First-principles data

| formula | symmetry | case | functional | remark | result |
|---|---|---|---|---|---|
| a shorted capacitor of polar (Pca21) HfO2 (001) between Ti-ended TiN(111) electrodes | - | 8 cation planes thick, rock-salt TiN strained to fit the film, abrupt single-domain model, polarization counted from cubic fluorite, with 1/2 F added for each outermost cation at its top interface, at the bottom electrode | PBEsol on r²SCAN+rVV10 geometries | the same calculation in r2SCAN+rVV10 missed its lab check; includes any change in the interface's bonding | change in the electron barrier on polarization switching (pointing away from the electrode minus toward it) -0.21 eV |
| CH₃OH(ads) → CH₃O(ads) + H(ads) on acetylacetonate-covered Ir(211) (1.6 ligands/nm²) | - | 1.82 nm² cell, acac: acetylacetonate | RPBE//rev-vdW-DF2 | not checked against measurements; the layer has a lower arrangement that the search missed; the search may have missed a lower arrangement of the layer | reaction energy (each species adsorbed separately) -0.56 eV |
| Ta₂C (tantalum hemicarbide) | P3̄m1, #164 | migration of the Pt interstitial | r²SCAN | not checked against measurements; a lower path may be missing | migration barrier (within the (001) plane) 3.75 eV; upper bound on the migration barrier (in all three dimensions) 3.86 eV; solution energy at the highest saddle (against bulk Pt) 9.10 eV |
| amorphous In-Ga-Zn-O (In:Ga:Zn = 1:2:1) | - | O atom (bonded to 2 Ga and 1 Zn; 2.85 Å from the defect) at an O vacancy (charge +2; the missing O was bonded to 1 In and 3 Ga; nearest metals In at 2.0 Å, Ga at 2.3 Å, Ga at 2.3 Å, Ga at 2.6 Å and Ga at 3.4 Å) | r²SCAN | such values missed their lab check; a learned potential made the glass; includes a lasting rearrangement of the glass | quadrupole coupling C_Q of ¹⁷O 5.51 MHz; field-gradient asymmetry η 0.46 |
| gaseous Sn(SH) | - | name: (sulfanyl)tin | binary-encounter-Bethe (BEB) theory on G0W0 levels//ωB97X-D3(BJ) | not checked against measurements | electron energy at the peak of the ionization cross section 50 eV |
| amorphous In-Zn oxide (In:Zn = 5:1) | - | In atom (bonded to 5 O; to 6 O without the defect; 3.55 Å from the defect) at an O vacancy (charge +2; the missing O was bonded to 3 In and 1 Zn; nearest metals In at 2.2 Å, In at 2.3 Å, Zn at 2.7 Å, In at 2.7 Å and In at 3.4 Å) | LAK on r²SCAN geometries | such values missed their lab check, which had only other elements; a learned potential made the glass; the sign means little, as η is near 1 | quadrupole coupling C_Q of ¹¹⁵In -273 MHz |
| the reaction HfH(cyclo[CCHCHCHCH])(NH)Cl* → HfH(NH)Cl* + cyclo[CCHCHCHCH]* on Hf/N-terminated HfN(100) | - | - | RPBE//rev-vdW-DF2 | this method puts whole depositions too far uphill | reaction energy (each species adsorbed separately) 0.93 eV |
| clean monoclinic HfO₂ (1̄11) surface | - | reaction MgCp2 → Mg(C5H5)* + C5H5* (dissociative adsorption), computational cell spanning 1.31 nm^2 | rev-vdW-DF2//r²SCAN+rVV10 | not checked against measurements | adsorption energy before reaction (negative if bound) -0.90 eV; reaction energy (from the separated reactants to the product) -1.81 eV; reaction energy (from the separated reactants to the product, at the best site found) -2.01 eV |
| h-BN | P63/mmc | Be on B's site next to Be on B's site, at the measured lattice, charge -1, spin 1/2, about C2 symmetry, nucleus: N with 3 B at 1.43 to 1.47 Å, 2.44 Å from the atom with the most spin, mean of 2 alike | r²SCAN on HSE06 geometries | - | net spin on the atom (in its Voronoi cell) 0.035 electrons |
| a regular Si-Si bond with added 2 Cl near the interface of SiO2 on Si(001) (model 2) | - | 1.9 Å into the Si from interface 1 | HISS | one site in one model; its depth differs with its charge; not checked against measurements | passivation reaction energy (negative if exothermic) exchanging atoms with Cl2 molecules (Fermi level at mid-gap of Si) -1.64 eV; passivation reaction energy (negative if exothermic) from 2 HCl, releasing H2 (Fermi level at mid-gap of Si) 0.40 eV |
| O on N's site with added H near the interface of Si3N4 on the polar faces of GaN | - | 6.0 Å into the GaN from interface 2, the N face, (000-1), of GaN against Si3N4 | HSE06 | one site in one model | net spin moment (charge state +2) 0.00 μB |
| a-SiO_x with x = 1.75 (simulation cell: Si₄₀O₇₀) | - | one N2 molecule, most stable location in one simulation box, center-to-nearest-atom distance in undisturbed glass: 3.39 Å, shortest contact: N···O 3.22 Å | r²SCAN on r²SCAN+rVV10 geometries | not checked against measurements; the glass is a bond-switching model | solution energy (from the free gas, negative if bound) -0.10 eV |
| zinc-blende gallium phosphide | F4̄3m, #216 | Cd–O complex (Cd(Ga)–O(P)), charge -1, spin 1/2, about C3v symmetry, nucleus: P with 4 Ga at 2.36 to 2.40 Å, 2.4 Å from the atom with the most spin, mean of 6 alike | HSE06 | this charge is never the stable one; probably depends on the cell's size; the isotropic part lacks core polarization | principal ³¹P hyperfine value (smallest in size) 49.7 MHz; principal ³¹P hyperfine value (middle in size) 52.7 MHz; principal ³¹P hyperfine value (largest in size) 65.0 MHz |
| bare rutile SnO2(110) | - | ordered monolayer of the phosphonic acid C12H27O3P (R-PO(OH)2 → RPO3H* + H*, R = dodecyl, H* on a surface anion) | optB88-vdW on rev-vdW-DF2 geometries | not checked against measurements; sensitive to the slab's thickness; a small difference, which magnifies errors; at one density or more, not every molecule is bonded to the surface; at one density or more, a proton has passed between the heads, so the equation gives their average form | reaction energy per added molecule (on going from 3.11 to 4.66 per nm², negative if favourable) -2.6 eV |
| HfB₂ (hafnium diboride) | P6/mmm, #191 | Cr substituting for Hf | PBEsol on r²SCAN geometries | not checked against measurements; may not be converged with the cell's size | solution energy (against bulk Cr and bulk Hf) 3.42 eV |
| amorphous oxide of Ga and Zn in the atomic ratio 1:1 | - | O atom (bonded to 1 Ga and 3 Zn at 1.87 to 2.23 Å), defect-free, melt-quenched sample 3 | r²SCAN with semicore states | such values missed their lab check; a learned potential made the glass | quadrupole coupling C_Q of ¹⁷O -2.47 MHz |
| (111) face of TiN with NH filling all positions of the missing next nitrogen layer | - | C atom (in C6H18N3Ti; bonded to 3 H and N; one of 2 alike) of the adsorbed product of the step N-Ti(NEtMe)3* + NH3 → N-Ti(NH2)(NEtMe)2* + HNEtMe (earlier: Ti(NEtMe)4 binds at N-H and loses NEtMe as HNEtMe), θ = 1.08 nm⁻² | RPBE ΔSCF on r²SCAN+rVV10 geometries | its lab check passed, but had no case like this; an idealized termination; the product may have lower forms; the hole is probably overscreened in this small cell | core-level C 1s binding energy (from the Fermi level, calibrated to one measured line) 285.82 eV |
| N_O near the a-Al₂O₃/a-InGaZnO₄ interface | - | d_int = 6.6 Å (in a-InGaZnO₄, from interface #2) | r²SCAN | one site in one model; shallow levels aren't counted; includes a wider rearrangement of the stack; a more oxidized form may be more stable | stable charge with the Fermi level at the VBM of amorphous InGaZnO4 5 e; stable charge with the Fermi level at the CBM of amorphous InGaZnO4 -1 e |
| Na+Y co-substituted rocksalt ZnO (cation-site fractions: 8.33% Na, 8.33% Y) | - | relaxed lattice parameters and positions (zero stress), one Zn₄₀Na₄Y₄O₄₈ SQS, no configurational averaging | LDA | the same calculation in HSE06 missed its lab check | computed band gap (counting any defect levels) 1.49 eV |
| pristine p(2×2)-reconstructed Ge(100) with buckled dimers | - | Ge atom (in Cl2Ge; bonded to 2 Cl, and to Ge of the surface) of reacted GeCl4 (split into Cl2Ge (on Ge) and 2 × Cl (on Ge)), θ = 0.78 nm⁻² | HSE06 ΔSCF on r²SCAN+rVV10 geometries | its lab check passed, but had no case like this; a 3p hole stands in for the 3d one; other products may be lower; less sure, as electrons probably drifted into a level that the hole pulls down | core-level Ge 3d5/2 binding energy (from the vacuum level of the adsorbate-free surface, calibrated to one measured line) 35.41 eV; core-level Ge 3d5/2 binding-energy shift (relative to the substrate's own line) 1.59 eV |
| monoclinic HfO2(010) between Pt(111) electrodes | - | O atom (bonded to 3 Hf at 2.03 to 2.16 Å; 0.5 Å from the defect's centre; 3.7 Å into the monoclinic HfO2(010) from the electrode's outer plane) at an O vacancy (4.1 Å into the monoclinic HfO2(010) from the electrode's outer plane) in a stack | LAK ΔSCF on r²SCAN geometries | atoms' shifts narrowly missed their lab check; one small model of the interface; atoms move off their sites; the defect has rebonded away from its first site; the oxide's binding energies are probably too high | core-level O 1s binding energy (from the Fermi level, calibrated to one measured line) 530.28 eV |
| amorphous In-Ga-Zn-O (In:Ga:Zn = 2:2:1) | - | O atom (bonded to 2 In and 1 Ga; 3.46 Å from the defect) at interstitial H (charge -1; as a hydroxyl; nearest metals In at 2.6 Å, Ga at 2.7 Å, In at 2.8 Å, Ga at 2.8 Å and In at 2.8 Å) | LAK on r²SCAN geometries | such values missed their lab check; a learned potential made the glass; metals trap two of the electrons, and in HSE06 such forms are almost never as stable as charge +1; includes a lasting rearrangement of the glass | quadrupole coupling C_Q of ¹⁷O 5.04 MHz |
| GaN(0001), with three Cl for every four top Ga atoms | - | band of the Ga-Cl stretch of Cl bonded to Ga (3 modes per cell), 1.0 nm² cell | rev-vdW-DF2 | not checked against measurements; the slab has an unscreened polarization field; less sure, as it couples to atoms that were held | infrared intensity (per cell, field normal to the surface) 39 km/mol |
| amorphous Zn₂SiO₄ with one added Ir atom | - | total cell charge 0, mean over cells of the lowest-energy site | r²SCAN | this method missed its lab check; a learned potential made the glass; charge or spin leaves the guest in some cells | distance from Ir to its nearest atom 1.98 Å |